Calculated properties

* MgV2O6 (magnesium metavanadate) (C2/c), In replacing Mg, 1 in 4: PBEsol total spin magnetic moment of the cell 1 μB, maximum local spin moment 0.144 μB
* Y2Cu2Te (P-6m2), Mn replacing Cu (site 2 of 2), 25% Mn: PBEsol (remark: doubtful) total spin magnetic moment of the cell 2.779 μB
* Mn2CuAs2O8 (P-1), neutral H in an interstitial position, 26-atom cell: LDA (remark: doubtful: the cells may be in different spin or electronic states, so their differences needn't come from the stated change) total spin magnetic moment of the cell 19 μB
* AsNbO4 (P-1), Ni replacing As, 1 in 6: rVV10 total spin magnetic moment of the cell 3 μB, maximum local spin moment 1.622 μB
* Sr3MnN3 (Cmcm), neutral N-site vacancy (site 2 of 2), 28-atom cell: PBEsol total spin magnetic moment of the cell 1 μB, maximum local spin moment 2.212 μB
* SrLa2RuO6 (R-3), N replacing O, 1 in 24: r2SCAN+rVV10 total spin magnetic moment of the cell 9 μB, maximum local spin moment 1.469 μB
* W3Se2Te4 (P3m1), N replacing Se (site 2 of 2), 1 in 8: rVV10 (remark: doubtful: the moment doesn't fit the electron count, so bands are partly filled on this k-mesh) total spin magnetic moment of the cell 0.670 μB, maximum local spin moment 0.088 μB
* GeS2 (germanium disulfide) (P4_2/nmc), Au replacing Ge, 1 in 8: LDA (remark: doubtful: it relaxed to a cell whose proportions differ from the given one's by over 8%) total spin magnetic moment of the cell 0.010 μB, maximum local spin moment 0.001 μB
* rhombohedral perovskite BiAlO3, vanadium replacing Al, 12.5% V: B3PW91 total spin magnetic moment of the cell 2 μB, maximum local spin moment 1.848 μB
* Ca2SnO4 (calcium orthostannate) (Pbam), Ga replacing Sn, 1 in 8: r2SCAN+rVV10 total spin magnetic moment of the cell 1 μB, maximum local spin moment 0.129 μB
* cubic strontium titanate, Re replacing Sr, 1 in 8: r2SCAN (remark: doubtful: the cell's symmetry or starting geometry may have kept it from a lower structure) total spin magnetic moment of the cell 5 μB, maximum local spin moment 4.104 μB
* Sc5Al3N8 (P4mm), neutral Al-site vacancy (site 2 of 2), 32-atom cell: LDA (remark: doubtful) total spin magnetic moment of the cell 0.970 μB
* TiI2O7 (Cmc2_1), neutral interstitial I, 40-atom cell: r2SCAN (remark: doubtful) total spin magnetic moment of the cell 0.333 μB, maximum local spin moment 0.072 μB
* MgTiCu4 (P4/mmm), neutral Cu-site vacancy (14-fold site), 24-atom cell: PBEsol (remark: doubtful) total spin magnetic moment of the cell 1.884 μB
* double perovskite strontium aluminum niobate, Sn replacing Nb, 1 in 4: TM (remark: doubtful) total spin magnetic moment of the cell 0.108 μB, maximum local spin moment 0.025 μB
* NaAl11N12 (P1), close pair: SOGGA (remark: doubtful: the moment doesn't fit the electron count, so bands are partly filled on this k-mesh) total spin magnetic moment of the cell 2.335 μB, maximum local spin moment 0.369 μB